DFT results

hydroxylated ($\bar{1}$11) surface of monoclinic HfO$_2$ with 2.3 terminal and 2.3 bridging OH groups per nm², Cl atom (in C3H7Cl2Si; bonded to Si, and to Hf of the surface) of reacted Si(nPr)Cl3 (split into C3H7Cl2Si (on Hf and O) and Cl (on Hf)), coverage 0.76 per nm² | r2SCAN ΔSCF on r2SCAN+rVV10 geometries (remark: its lab check passed, but had no case like this; other products may be lower) | Cl 2p3/2 BE (vs. E$_{vac}$ of the adsorbate-free surface, one-point calibration to experiment) 205.04 eV
isolated iridium adatom on the (0001) surface of titanium subjected to 1.5% tensile biaxial strain | RPBE (remark: the same calculation in r2SCAN+rVV10 missed its lab check on metal adatoms) | adsorption energy relative to the free atom (negative = bound) -7.655 eV
HCOOH* → CHOH* + O* on Ru(0001) already carrying 5.9 × 10¹⁴ CO/cm², 1.02 nm² cell | RPBE//rev-vdW-DF2 (remark: the reactant is unbound in this method, so this means little) | E$_a$ from the adsorbed reactant 0.88 eV
wz-Al$_{0.75}$Sc$_{0.25}$N with a cation-site Ga concentration of 16.7%, (0001) film at -3% biaxial strain, one quasi-random Al28Sc12Ga8N48 cell | r2SCAN+rVV10 | mean net Bader charge of Al 2.50 e | mean net Bader charge of Ga 1.65 e | mean net Bader charge of Sc 1.87 e | mean net Bader charge of N -2.20 e
conversion of [Ge(OH)$_4$] to [Ge(HO$_2$)(OH)$_3$(H$_2$O)] by uptake of one H$_2$O$_2$ molecule in water, ligand, in any protonation state: peroxide | LC-ωPBE-D3(BJ)/SMD//B3LYP-D4 with no outer waters (remark: not checked against measurements, and ωB97M-V/SMD's mean absolute error on binding constants is 8.1 log units) | logarithmic equilibrium constant log K at 25 °C -7.4
bond-breaking step that turns adsorbed CH$_3$C(O)CHCCH into adsorbed CH$_2$C(O)CHCCH plus hydrogen adatom on Al/Ir-terminated IrAl(110) | harmonic transition-state theory on optB88-vdW//rev-vdW-DF2 (remark: the same calculation in rev-vdW-DF2 missed its lab check on barriers) | decadic logarithm of the forward rate coefficient in s⁻¹ at 200 °C 3.5 | decadic logarithm of the forward rate coefficient in s⁻¹ at 300 °C 5.0 | decadic logarithm of the forward rate coefficient in s⁻¹ at 400 °C 6.1 | log10 of the backward rate constant in site⁻¹ s⁻¹ at 300 °C and unit coverages 4.4
elementary step *MoO$_2$Cl$_2$ + *BH$_2$ → *MoO$_2$Cl + *BH$_2$Cl on the Mo(321) surface | rev-vdW-DF2 (remark: this method missed its lab check; only an estimate, as no saddle converged; further bonds break past the saddle) | energy barrier measured from the isolated adsorbed reactants 1.56 eV
oxygen vacancy occupied by two hydrogen atoms in low-density amorphous InGaZnO$_4$ (5.53 g/cm³), mean over sites, Fermi level at the conduction band minimum, against ½O2 and ½H2 | HSE06 (relaxed in HSE06) (remark: a learned potential made the glass; not checked against measurements) | formation energy of the defect in the +2 charge state 2.78 eV | formation energy of the defect in the 0 charge state 3.43 eV
clean Al(111), etch step ClF3(g) → Cl (on 1 Al) + 2 F (each on 1 Al) + F (on 2 Al) (ClF3 breaking its Cl-F bond), 1.10 nm² cell | r2SCAN+rVV10 (remark: not checked against measurements; no saddle was found) | energy barrier from the start of the reaction path 0.00 eV
α-alumina (No. 167), point defect $\mathrm{Li_{Al}}$, in its lowest form at each charge | HSEsol (remark: not checked against measurements) | Ω$_{rel}$ for q = -2 with E$_F$ at the valence-band maximum 4.0 Å^3 | relaxation volume (charge state -2, electron reservoir at the CBM) -11.9 Å^3 | sensitivity of the defect formation energy to biaxial tensile strain in the (001) plane, charge state -2, electron chemical potential at the VBM -272 meV/% | first derivative of the defect formation energy with respect to tensile strain, [100] uniaxial stress, q = -2, Fermi level pinned at the top of the valence band -96 meV/%
a-SiO$_2$ with an OH site density of 4.1 sites/nm², reaction [C2H2N3]* + Ru(EtCp)2 → EtCp* + [C2H2N3]Ru(EtCp) (Ru(EtCp)2 = bis(ethylcyclopentadienyl)ruthenium) at a full inhibitor layer of 1,2,4-triazole (bound by triazole + OH* → C2H2N3* + H2O; 3.4 per nm²), 1.45 nm² cell, gas at 10 Pa | transition-state theory on ωB97M-V//r2SCAN+rVV10 (remark: not checked against measurements; a higher saddle may lie on the way; from a constrained structure, not a true saddle; one patch of a glass that a learned potential made; the by-product is still bonded; the slab has a lower form; with estimated vibrations) | log10 of the reverse rate constant in s⁻¹ at 250 °C 0.8
Si(100)-(2×1), with one Cl on each dimer atom, etch step Cl2(g) → Cl (on a further Si) + Cl (on a further Si), with the surface's Si-Si parted (the first reaction of Cl2 near the C-Si back bond of (*Si)2CCl2; once the site has reacted with 1 Cl2; C in place of the reacting Si atom), 1.18 nm² cell | r2SCAN+rVV10 (remark: includes the strain of a crowded layer) | TS bond distance of the Cl–Cl bond cleaved in the reaction 2.09 Å